When Pd1 Ti1 Zn1 (Ama2, orthorhombic) is calculated with r²SCAN, the magnitude of e²qQ/h at the Pd site is 38.1 MHz, the highest NQR transition frequency for Pd is 11.4 MHz, the zz component of the Zn electric-field-gradient tensor in its principal axis system is -1.20 ×10²¹ V/m², the asymmetry parameter η of the Zn EFG tensor is 0.23, the magnitude of e²qQ/h at the Zn site is 3.54 MHz and the highest NQR transition frequency for Zn is 1.05 MHz.

We ran r²SCAN on B6 Mo1 Zr2 (P6/mmm, hexagonal) and found that its magnitude of e²qQ/h at the Mo site is 1.09 MHz, its highest NQR transition frequency for Mo is 0.327 MHz, its zz component of the B electric-field-gradient tensor in its principal axis system is -0.46 ×10²¹ V/m², its asymmetry parameter η of the B EFG tensor is 0.15, its magnitude of e²qQ/h at the B site is 0.455 MHz and its highest NQR transition frequency for B is 0.228 MHz.